[LDA] AlB2-type niobium diboride: frequency of the lowest Γ-point optical mode (negative values denote imaginary frequencies) = 438.2 cm^-1
[SevenNet-0+D3(BJ) (machine-learned potential)] MgGeP2O8 (space group C2/m): GH = 69.84 GPa, Hill-averaged Young's modulus = 168.4 GPa, Poisson's ratio (Voigt–Reuss–Hill average) = 0.206, longitudinal sound velocity vl (polycrystalline) = 7.078 km/s, transverse wave speed cT in a polycrystalline solid = 4.308 km/s, Debye temperature derived from elastic moduli = 646.0 K
[HSE06] Fe2GaB2 (space group Cmmm): frequency of the lowest Γ-point optical mode (negative values denote imaginary frequencies) = 141.5 cm^-1
[GAM] ordered Ga0.2Al0.8As (space group R3m): directional harmonic mean hole mass ⟨1/mh*⟩⁻¹ = 0.192 mₑ
[r²SCAN] Mg3HfTi2Zr3Pd3 (space group Cmm2): Ti–neighbour distance averaged over the 13 closest atoms = 2.986 Å
[HISS] Cs2MoF5 (space group P4/mmm) (remark: not the ground state; without LO-TO splitting): highest-frequency Γ mode without LO–TO splitting = 518 cm^-1
[r²SCAN] Na2ThAs2 (space group P-3m1), +2.4% biaxial strain in the (11-20) plane: frequency of the lowest Γ-point optical mode (negative values denote imaginary frequencies) = 92.10 cm^-1
[PET-OMat-S (machine-learned potential)] TaNbMn2 (space group P4/mmm): incompressibility = 220 GPa
[PET-OMat-S (machine-learned potential)] YAu3B2 (space group P6/mmm): second-order elastic constant C44 = 55.29 GPa, Poisson's ratio (Voigt–Reuss–Hill average) = 0.344, longitudinal sound velocity vl (polycrystalline) = 4.221 km/s, transverse wave speed cT in a polycrystalline solid = 2.058 km/s, Debye temperature derived from elastic moduli = 275.2 K
[HSE06] ordered Sn0.25Ge0.125Si0.625 (space group P-42m): calculated Eg = 0.80 eV
[MS2] MgHfIrZn (space group F-43m), on the lattice of MgTiIrZn: electronic DOS in a window of about ±0.2 eV centered on the Fermi energy = 0.521 states/eV per atom, average electron speed at the Fermi level = 4.933 10⁵ m/s
[LDA] ordered LaAl0.5Ga0.5O3 (space group R-3) (remark: doubtful): directional harmonic mean hole mass ⟨1/mh*⟩⁻¹ = 1.601 mₑ
[OFR2] Lu2PdAg (space group P4/mmm) (remark: doubtful): electronic DOS in a window of about ±0.2 eV centered on the Fermi energy = 0.558 states/eV per atom, average electron speed at the Fermi level = 6.694 10⁵ m/s
[PBEsol] TiMo2Pt (space group Ama2): electronic DOS in a window of about ±0.2 eV centered on the Fermi energy = 1.004 states/eV per atom, GH = 102.8 GPa, Hill-averaged Young's modulus = 270.9 GPa, Poisson's ratio (Voigt–Reuss–Hill average) = 0.317, longitudinal sound velocity vl (polycrystalline) = 5.698 km/s, transverse wave speed cT in a polycrystalline solid = 2.947 km/s
[WC] RbKZn2As2 (space group P-3m1): E_f = -0.43 eV/atom
[vdW-DF2] ordered In0.6Al0.4As0.2Sb0.8 (space group R3m): calculated Eg = 0.00 eV